First-principles data

compound	symmetry	system	functional	remark	result
Ag3Al(11-20) surface	P-6m2	film 7.2 angstroms in thickness	HSE06 hybrid DFT	doubtful	work function 4.25 eV
V4C2Si	Cmcm	neutral vanadium vacancy (Vac_V) (3-fold site), 42-atom cell, chemical potentials of the pure elements	GGA-PBEsol	-	formation energy 3.45 eV
ScMn2Al5	I4/mmm	-	PET-OMat-S (machine-learned potential)	-	lowest optical phonon at the zone centre (negative if imaginary) 171.6 cm⁻¹
RuRh4Ni	Pm	-	MS-PBEl	-	density of states within about 0.4 eV of the Fermi level 1.403 states/eV per atom; spin polarisation near the Fermi level -3.42 %; largest spin moment on one atom 0.592 μB